Crystal; Case; Method; Remark; Base-10 logarithm of the per-site rate (s⁻¹, per free site) of barrier crossing from the gas at 1 Torr and 400 °C; Base-10 logarithm of the per-site rate (s⁻¹, per free site) of barrier crossing from the gas at 1 Torr and 600 °C; Base-10 logarithm of the per-site rate (s⁻¹, per free site) of barrier crossing from the gas at 1 Torr and 800 °C; Base-10 logarithm of the per-site rate (s⁻¹, per free site) of barrier crossing from the gas at 1 Torr and 1000 °C; log10 of the rate coefficient in s⁻¹ for crossing the barrier out of the adsorbed state at 400 °C; log10 of the rate coefficient in s⁻¹ for crossing the barrier out of the adsorbed state at 600 °C
H-terminated Si(001)-(2×1) except at the reaction site; "reaction SiH3Cl(g) → SiH2Cl* + H* (dissociative adsorption; SiH2Cl goes to the Ge atom and H to the Si atom) at the two atoms of one dimer (bare Si and bare Ge), surface supercell of 2.36 nm²"; transition-state theory on ωB97M-V//r²SCAN+rVV10 with a CCSD(T) cluster correction; r2SCAN+rVV10 missed its lab check on barriers; 2.4; 2.3; 2.3; 2.3; 10.4; 10.9